α-quartz SiO2 (P3221), C on O's site next to interstitial F, charge -1, atom: Si with 3 O at 1.64 to 1.66 Å and 1 C at 1.74 Å, 1.7 Å from the defect by PBEsol ΔSCF on r²SCAN geometries (remark: such values missed their lab check; the frozen core may make Si's shifts 10 to 20% too large) → core-level Si 2p binding-energy shift (relative to the perfect crystal) -2.39 eV
glassy phosphosilicate network of composition Si₃₂P₄O₇₄ with 0.125 P atoms per Si, reaction P-O + H2O → P-OH + H-O of one molecule with one P-O bond, averaged over 3 representative bonds by PBE0-D3(BJ) on r²SCAN+rVV10 geometries (remark: barely checked against measurements; the glass is a bond-switching model; probably about 0.2 eV too low, to judge by coupled cluster on molecules; the H passes by way of another atom; at some sites a higher saddle may lie on the way; at some sites it includes the molecule's move from another atom, where it may react more easily) → activation barrier (from the molecule's lowest state beside the bond) 1.80 eV
Si3N4 on the polar faces of Al0.25Ga0.75N, N atom (bonded to 1 H at 1.02 Å and 2 Si at 1.69 to 1.80 Å; 5.2 Å into the amorphous Si3N4 from the interface at the metal face (0001) of Al0.25Ga0.75N) in a stack by HSE06 ΔSCF (remark: atoms' shifts narrowly missed their lab check; one small model of the interface; includes this model's interface dipole) → core-level N 1s binding-energy shift (relative to the mean line inside the Al0.25Ga0.75N) 0.25 eV
amorphous multicomponent oxide with In, Ga and Zn cations in a mole ratio of 4:1:1, In atom (neighbours O at 2.07, 2.11, 2.12 and 2.29 Å; H at 2.40 Å; nearest metal Zn at 2.90 Å; 1.94 Å from the defect) at an O vacancy holding one H (charge 0; as H on metal; the missing O was bonded to 2 In, 1 Ga and 1 Zn; nearest metals Zn at 1.9 Å, In at 1.9 Å, Zn at 2.7 Å, In at 2.7 Å and In at 3.5 Å) by HSE06 on r²SCAN geometries (remark: a learned potential made the glass; it may ionize in a larger cell; this form is never the stable one in HSE06) → net s spin on the atom (in its PAW sphere) 0.062 electrons, net p spin on the atom (in its PAW sphere) 0.044 electrons, net d spin on the atom (in its PAW sphere) 0.012 electrons